Computed values

formula; case; method; remark; result
molecular N2 at an interstitial site in a-In2O3; mean over near-void sites; DD-PBE0 + transition-state theory with r²SCAN prefactors; "a learned potential made the glass; not checked against measurements; a lower hop is often missed; one hop doesn't show how mobile it is"; "lg of the lowest-barrier N2 hop rate in s⁻¹ at 100 °C and charge 0 -7.2; lg of the lowest-barrier N2 hop rate in s⁻¹ at 250 °C and charge 0 -1.6; lg of the lowest-barrier N2 hop rate in s⁻¹ at 400 °C and charge 0 1.5"
F on O's site in amorphous In-Ga oxide (In:Ga = 1:1); mean over sites; DD-PBE0 + transition-state theory with r²SCAN prefactors; "a learned potential made the glass; not checked against measurements; a lower hop is often missed; one hop doesn't show how mobile it is"; "log10 of the lowest-barrier hop rate per second, charge +1, F moving to another site, at 100 °C -4.0; log10 of the lowest-barrier hop rate per second, charge +1, F moving to another site, at 250 °C 0.8; log10 of the lowest-barrier hop rate per second, charge +1, F moving to another site, at 400 °C 3.5"
interstitial H in amorphous In-Ga oxide (In:Ga = 1:2); mean over sites; HISS + transition-state theory with r²SCAN prefactors; "a learned potential made the glass; not checked against measurements; leaves out hops that are too fast for the theory, which lowers the mean"; "log10 of the proton hop rate (s⁻¹) to another O, lowest-barrier hop, charge state +1, 250 °C 5.4; log10 of the proton hop rate (s⁻¹) to another O, lowest-barrier hop, charge state +1, 400 °C 7.0"
one H atom captured in an O vacancy in a-InGaZnO_x (In:Ga:Zn = 1:2:1); mean value over the sites; HISS + transition-state theory with r²SCAN prefactors; "a learned potential made the glass; not checked against measurements; in r2SCAN it would probably ionise first at some sites"; log10(k/s⁻¹) of the lowest-barrier metal-to-metal H hop at 400 °C, q = +1 0.7